First-principles data

Formula  Space group  Functional  Remark  Enthalpy of mixing ΔH_mix from the I4/mmm end members Ni2CuAl and Ni2AgAl [meV/atom]
Ni4CuAgAl2  Cmmm  LAK  doubtful: it includes the strain energy of another functional's geometry  12.34